compound; symmetry; system; method; remark; result
Sc- and P-codoped o-HfO2 (Pca2₁), Sc at 6.25% and P at 6.25% of the cation sublattice; -; stress-free, one quasi-random Hf28Sc2P2O64 cell, single domain, axis 1 the long one and 3 along the polarization as counted from fluorite; LDA; not checked against measurements; "second-order elastic constant C44 70 GPa; second-order elastic constant C55 63 GPa; second-order elastic constant C66 95 GPa"
3.12 cat.% Sr-doped tetragonal Hf0.5Zr0.5O2 (P42/nmc) with 1.56% compensating plus 1.56% uncompensated vacancies on the O sites; -; stress-free, one quasi-random Zr16Hf15SrO62 cell; HSE06 on r2SCAN+rVV10 geometries; "the same calculation in r2SCAN+rVV10 missed its lab check; the tetragonal cell is distorted, and is tetragonal only on average"; energy relative to the polar orthorhombic Pca2_1 phase 22.2 meV per formula unit
a single Ir adatom on Zn(0001); -; -; r2SCAN+rVV10; "this method missed its lab check on barriers; the adatom is metastable, as it's lower once it enters or rearranges the surface; the adatom is partly embedded, or the surface buckles under it"; Ea for hopping along the fast-diffusion direction 0.780 eV
niobium disilicide; P6_222; O hopping between interstitial positions, in the fastest direction, within the (001) plane, under 1 bar each of H2O and H2, as if the solution stayed dilute and no compound formed; r2SCAN + harmonic transition-state theory; "not checked against measurements; reaching this path from the most stable site may cost more"; "log10 permeability in atoms/(m·s) at 100 °C -13.4; log10 permeability in atoms/(m·s) at 400 °C 1.3; log10 permeability in atoms/(m·s) at 800 °C 8.4"
amorphous Ga-Zn oxide (Ga:Zn = 5:1); -; O atom (bonded to 3 Ga at 1.90 to 1.91 Å), defect-free, quenched sample 3; r²SCAN; "such values missed their lab check; a learned potential made the glass"; "C_Q(¹⁷O) 5.30 MHz; quadrupole asymmetry parameter η 0.27"
wurtzite ZnO; P63mc; N on O's site next to a vacancy of O, charge +1, Cs symmetry, local vibrational mode: the highest of 3 found about its light atoms; r²SCAN; -; "proportion of the vibrational mode's kinetic energy localised on the nitrogen of the defect 0.88; fractional contribution to the mode kinetic energy from a Zn neighbour 1.87 Å away from the N of the defect 0.05; fractional contribution to the mode kinetic energy from a Zn neighbour 1.90 Å away from the N of the defect 0.03; angle of the mode eigenvector to the crystallographic c axis at the defect's nitrogen atom 43 °"
gaseous SbMe2(NHtBu); -; name: (tert-butylamido)dimethylantimony; binary-encounter-Bethe (BEB) theory on Hartree-Fock orbitals with an ωB97M-V threshold; not checked against measurements; "electron-impact ionisation rate coefficient for Maxwellian electrons at kT = 2 eV 8.6e-16 m³/s; electron-impact ionisation rate coefficient for Maxwellian electrons at kT = 3 eV 5.8e-15 m³/s; electron-impact ionisation rate coefficient for Maxwellian electrons at kT = 5 eV 3.4e-14 m³/s; electron-impact ionisation rate coefficient for Maxwellian electrons at kT = 10 eV 1.7e-13 m³/s"
a shorted capacitor of polar (Pca21) Hf0.5Zr0.5O2 (001) between Ta-ended TaN(111) electrodes; -; 8 cation planes thick, ordered alloy, rock-salt TaN strained to fit the film, abrupt single-domain model, polarization counted from cubic fluorite, with 1 O added for each outermost cation at its top interface, polarized away from the top interface, planes counted from the interface that the polarization points away from; r2SCAN+rVV10; not checked against measurements; "average Bader charge of the cations in cation plane 1 2.63 e; average Bader charge of the cations in cation plane 2 2.67 e; average Bader charge of the cations in cation plane 3 2.67 e; average Bader charge of the cations in cation plane 4 2.67 e; average Bader charge of the cations in cation plane 5 2.67 e; average Bader charge of the cations in cation plane 6 2.67 e"
aluminum nitride; -; interstitial N, net spin 2 μB at charge +1 and 1 μB at charge 0; DD-r2SCAN; -; "ε(+/0) − Ev 2.77 eV; Ec − ε(+/0) 3.88 eV"
gaseous TaCl4(OSiH3); -; name: tetrachloro(siloxo)tantalum; G0W0@ωB97X-D3(BJ)//ωB97X-D3(BJ); not checked against measurements; "binding energy of the occupied level numbered 7 from the HOMO, degenerate sets counted once 13.2 eV; binding energy of the occupied level numbered 8 from the HOMO, degenerate sets counted once 13.7 eV; binding energy of the occupied level numbered 9 from the HOMO, degenerate sets counted once 13.7 eV; binding energy of the occupied level numbered 10 from the HOMO, degenerate sets counted once 14.1 eV; binding energy of the occupied level numbered 11 from the HOMO, degenerate sets counted once 14.5 eV; binding energy of the occupied level numbered 12 from the HOMO, degenerate sets counted once 15.2 eV"
Ti diffusion along the coincidence interface of Ir(111) with Ti-terminated TiN(111); -; matched at 16:13 surface cells, rotated by 13.9°, TiN strained by 0.8% and 0.8%; GGA-PBEsol; "the same calculation in r2SCAN missed its lab check; an idealized interface; metastable, as the host can rebuild around the defect"; energy change on segregation from the lowest-energy site in bulk Ir (negative if energetically favourable) 0.14 eV
threefold-coordinated Ge atom with one dangling bond and three O neighbours, near the interface between GeO2 and Ge(001); -; 3.7 Å into the amorphous GeO2 from interface 2, total charge 0, reaction: Ge-H + HCl → Ge-Cl + H2; r2SCAN + harmonic transition-state theory; "one path at one site in one model; an end point may not be fully relaxed; only H's modes are counted; no tunnelling; not checked against measurements"; "kr,H/kr,D at 125 °C 2.5; kr,H/kr,D at 400 °C 2.2"